Simulation summary

tetragonal perovskite BaTiO₃, palladium substitutional on titanium (Pd_Ti) / DD-RSH-CAM (remark: the perfect host is probably unstable at 0 K; less sure for a partly filled d or f shell; a lower state may be missing) / (-2/-3) level relative to the valence band maximum: 3.44 eV / (-2/-3) level's depth below the conduction band minimum: 0.87 eV
H in-diffusion at Al-terminated Al₃Ti(110), 1.4 × 10¹⁴ H atoms/cm², from the preferred subsurface site in the top 2.15 Å to the preferred site 2.15–5 Å deep, tunneling not included / RPBE + harmonic transition-state theory on rescaled rev-vdW-DF2 geometries and vibrations (remark: not checked against measurements) / base-10 logarithm of the rate constant in s⁻¹ at 200 °C: 11.0 / base-10 logarithm of the rate constant in s⁻¹ at 300 °C: 11.3 / base-10 logarithm of the rate constant in s⁻¹ at 400 °C: 11.6
gaseous Ru(vtms)(CO)3, name: tricarbonyl(vinyltrimethylsilane)ruthenium / G0W0@ωB97X-D3(BJ)//ωB97X-D3(BJ) (remark: not checked against measurements) / negative of the energy of occupied level 13 relative to vacuum, counted from the highest, degenerate levels grouped: 15.1 eV / negative of the energy of occupied level 14 relative to vacuum, counted from the highest, degenerate levels grouped: 15.4 eV / negative of the energy of occupied level 15 relative to vacuum, counted from the highest, degenerate levels grouped: 15.7 eV / negative of the energy of occupied level 16 relative to vacuum, counted from the highest, degenerate levels grouped: 16.0 eV / negative of the energy of occupied level 17 relative to vacuum, counted from the highest, degenerate levels grouped: 16.5 eV / negative of the energy of occupied level 18 relative to vacuum, counted from the highest, degenerate levels grouped: 18.8 eV
gas-phase dissociative electron attachment e⁻ + SbMe2Ph → SbMe2⁻ + Ph / r2SCAN-D4//ωB97X-D3(BJ) (remark: not checked against measurements) / thermodynamic threshold energy at 0 K: 1.94 eV
an O vacancy with added H near the interface of amorphous La2O3 on amorphous SiO2, 2.4 Å into the amorphous La2O3 from interface 1 / DFT-r2SCAN (remark: one site in one model; not checked against measurements) / energy gain on capture of a free H atom (positive if bound) without change of the charge state +1: 3.43 eV / energy gain on capture of a free H atom (positive if bound) without change of the charge state 0: 3.32 eV
O vacancy near the interface of nitrided SiO2 on 4H-SiC(11-20), within a-SiO₂, 2.0 Å beyond interface 1, first shell of 2 Si / DFT-HSE06 (remark: one site in one model; this method missed its lab check) / isotropic Si-29 hyperfine coupling constant of the atom with the largest spin density, charge state +1: -1169.9 MHz
Co grain-boundary diffusion in the (112̄3)[11̄00] symmetric tilt GB of HCP Ru / DFT-PBEsol (remark: the same calculation in r2SCAN missed its lab check) / energy of substitutional Co above the most favourable Co configuration there: 0.00 eV / relative energy of the substitutional Co–vacancy pair on Ru sites, referenced to the most stable Co state there: 1.75 eV / excess energy of interstitial or interstitialcy Co over the most favorable Co state there: 1.07 eV
amorphous In-Ga oxide (In:Ga = 1:1), O atom (bonded to 2 In and 1 Ga at 1.83 to 2.10 Å), defect-free, quenched sample 6 / HSE06 on r2SCAN geometries (remark: such values missed their lab check; a learned potential made the glass) / electric quadrupole coupling constant C_Q of the O-17 nucleus: 4.50 MHz